Computed values

Task: estimate the harmonic transition-state theory on r2SCAN+rVV10//rev-vdW-DF2 result for CH<sub>2</sub>CHCH* + O* -> CH<sub>2</sub>CHC* + OH* on Ir (111) (remark: the same calculation in rev-vdW-DF2 missed its lab check on barriers).
Answer: lg(k<sub>f</sub>/s⁻¹) at 200 °C, site-normalised, unit coverages -0.5, lg(k<sub>f</sub>/s⁻¹) at 300 °C, site-normalised, unit coverages 1.9, lg(k<sub>f</sub>/s⁻¹) at 400 °C, site-normalised, unit coverages 3.6 and 300 °C reverse rate constant per site at unit coverages, log10(k/s⁻¹) 2.2

Q: What does harmonic transition-state theory on RPBE//rev-vdW-DF2 give for the reaction MoH2Cp2* → MoH2(cyclo[CCHCHCHCH])(Cp)* + H* on Mo(110) precovered with 11.4 O per nm² (1.75 nm² cell) (remark: the layer has a lower arrangement that the search missed; the barrier may be far too high, as the path may not begin at the reactant's lowest pose; the layer rearranges into a higher form than its reference, and a lower one may exist; may be too fast, as any rise to the separated fragments isn't counted; the reactant is unbound in this method, so this means little)?
A: The log₁₀ of the forward rate constant k<sub>f</sub> (s⁻¹) at 200 °C is 4.4, the log₁₀ of the forward rate constant k<sub>f</sub> (s⁻¹) at 300 °C is 6.1 and the log₁₀ of the forward rate constant k<sub>f</sub> (s⁻¹) at 400 °C is 7.4.

Q: What does PBE0-D3(BJ)//ωB97X-D3(BJ) give for the gas-phase dissociation InMe(CF3) → InMe + CF3 (remark: not checked against measurements)?
A: The BDE at 0 K is 1.14 eV.

Task: estimate the HSE06 result for a zirconium atom occupying a germanium lattice site (Zr<sub>Ge</sub>) in cristobalite-like GeSe<sub>2</sub> (I-42d).
Answer: d<sub>min</sub>(Zr–Se), q = 0 2.54 Å, Zr off-site displacement, q = 0 0.02 Å, d<sub>min</sub>(Zr–Se), q = -2 2.57 Å and Zr off-site displacement, q = -2 0.44 Å

Q: What does scalar-relativistic r2SCAN give for the nitrogen–gallium neutral-atom pair in isolation (lowest electronic state found, positive if the Ga end is positive)?
A: The dipole moment function μ(R) at R = 0.4 Å is -0.33 D, the dipole moment function μ(R) at R = 0.45 Å is -0.80 D, the dipole moment function μ(R) at R = 0.5 Å is -0.96 D, the dipole moment function μ(R) at R = 0.6 Å is -0.96 D, the dipole moment function μ(R) at R = 0.7 Å is -0.66 D and the dipole moment function μ(R) at R = 0.8 Å is -0.12 D.

Q: What does RPBE//rev-vdW-DF2 give for the reaction CH3C(O)C(CH)CH2* + O* → CH2C(CH)C(CH2)O* + OH* on Ru(10-11) (remark: not checked against measurements)?
A: The reaction energy with each species adsorbed separately is 0.45 eV.

Q: What does PBEsol (partly with r2SCAN force constants) + T-matrix and Boltzmann transport give for a fluorine atom occupying an arsenic lattice site (F<sub>As</sub>) in zincblende AlAs (F-43m) (charge +2, F relaxed off the site, no free-carrier scattering, 1e20 defects/cm³, 300 K, relaxation-time approximation) (remark: the same calculation in r2SCAN missed its lab check on dopants that give free carriers; the defect's scattering is probably a little low)?
A: The phonon frequency f_50 at 50% of the accumulated κ<sub>ph</sub> is 1.2 THz and the phonon mean free path at 50% cumulative thermal conductivity is 330 nm.

Q: What does HSE06 on r2SCAN geometries give for an O atom (bonded to 4 In at 2.12 to 2.25 Å) in amorphous indium gallium oxide with an atomic In:Ga ratio of 3:1 (defect-free, quenched sample 1) (remark: such values missed their lab check; a learned potential made the glass)?
A: The nuclear quadrupole coupling constant C_Q of ¹⁷O is 1.61 MHz.

Q: What does rev-vdW-DF2//r2SCAN+rVV10 give for MoO2Cl2 adsorbed on bare amorphous InGaZnO4 (coverage 0.86 per nm², reacted: split into MoO2Cl (on Ga and O) and Cl (on Zn), 1 Mo-Cl bond opened) (remark: not checked against measurements; one small patch, and a learned potential made the glass; other products may be lower)?
A: The reaction energy for chemisorption from the gas, with reaction at the surface (negative = exothermic) is -2.80 eV.

Task: estimate the r2SCAN-D4//PBE0-D3(BJ) result for the gas-phase reaction TaI4 → TaI3 + I.
Answer: bond dissociation enthalpy (BDE) at 298 K 300.9 kJ mol⁻¹

Q: What does harmonic transition-state theory on r2SCAN+rVV10//rev-vdW-DF2 give for the reaction MoCl3* → MoCl2* + Cl* on Si-terminated Mo3Si(110) (remark: the same calculation in rev-vdW-DF2 missed its lab check on barriers; no saddle was found on the path)?
A: The log₁₀ of the forward rate constant k<sub>f</sub> (s⁻¹) at 200 °C is 11.0, the log₁₀ of the forward rate constant k<sub>f</sub> (s⁻¹) at 300 °C is 11.5, the log₁₀ of the forward rate constant k<sub>f</sub> (s⁻¹) at 400 °C is 11.9 and the 300 °C reverse rate constant per site at unit coverages, log10(k/s⁻¹) is 11.2.

Q: What does HSE06-D3(BJ)//r2SCAN+rVV10 give for the reaction Zr(hfac)* + F* + Hhfac(g) → Zr(hfac)2* + HF(g) at a top Zr atom (originally bonded to 6 F) on β-ZrF<sub>4</sub> (-111) facet (1.80 nm² cell) (remark: not checked against measurements)?
A: The reaction energy for uptake of the ligand is 0.13 eV.

Q: What does HSE06 (partly with r2SCAN force constants) + T-matrix and Boltzmann transport give for a nitrogen atom occupying a phosphorus lattice site (N<sub>P</sub>) in zincblende AlP (neutral, 1e20 defects/cm³) (remark: the same calculation in r2SCAN missed its lab check)?
A: The relative lowering of the 300 K lattice thermal conductivity is 31 % and the 1/κ<sub>defective</sub> − 1/κ<sub>pristine</sub> at 300 K is 4.3 m K/kW.

Task: estimate the r2SCAN+rVV10 result for the band of the bend of SiH bonded to three Si (4 modes per cell) at the reacting site after the step Si-H* + Hf(NEtMe)4 → Si-Hf(NEtMe)3* + HNEtMe on 2×1-reconstructed (100) face of silicon with one hydrogen atom chemisorbed on every dimer atom (1.2 nm² cell) (remark: not checked against measurements; this method's intensities are noisy on Si and Ge, and weak ones by twofold or more; the product may have lower forms).
Answer: per-cell infrared absorption intensity for light polarized normal to the surface 0.5 km/mol

Task: estimate the LAK on r2SCAN geometries result for a Ga atom (neighbours O at 1.83, 1.84, 1.86 and 1.88 Å; nearest metal In at 2.99 Å; 5.71 Å from the defect) at interstitial H (charge 0; as a hydroxyl; nearest metals Ga at 2.4 Å, Ga at 2.6 Å, In at 2.7 Å, In at 2.8 Å and Ga at 2.8 Å) in amorphous indium gallium oxide with an atomic In:Ga ratio of 1:1 (remark: not checked against measurements; a learned potential made the glass; the isotropic part lacks core polarization; this form is never the stable one in HSE06).
Answer: A<sub>iso</sub>(⁶⁹Ga) 45.2 MHz, smallest-magnitude principal value of the ⁶⁹Ga hyperfine tensor 42.6 MHz, ⁶⁹Ga HFC tensor principal value of intermediate magnitude 42.9 MHz and ⁶⁹Ga hyperfine principal value (largest in magnitude) 50.3 MHz

Q: What does r2SCAN + a Boltzmann size-effect model give for YPd (Cmcm) ((011) top surface, current along [100], single crystal with fully diffuse surfaces) (remark: not checked against measurements; its bulk resistivity comes from a calculation that missed its lab check)?
A: The ρ(295 K) of a square wire, w = h = 5 nm is 29.5 μΩ cm, the ρ(295 K) of a square wire, w = h = 10 nm is 22.3 μΩ cm and the ρ(295 K) of a square wire, w = h = 20 nm is 18.6 μΩ cm.